Computed values

formula & symmetry & case & theory & softest optical mode frequency at q = 0 (negative if unstable) [cm-1] \\
\hline
In2Ga2N3As & Pmm2 & +3.6% biaxial strain in the (010) plane, other dimensions held & PET-OMAD-S (machine-learned potential) & 65.28 \\
Mg2Ti2Pd & I4/mmm & - & PBEsol & 108.1 \\
TaVC & Cm & - & PET-OMat-S (machine-learned potential) & 106.5 \\
LiAuH2 & R-3m & under uniaxial strain of -2% in the [11-20] direction & HSE06 & 214.2 \\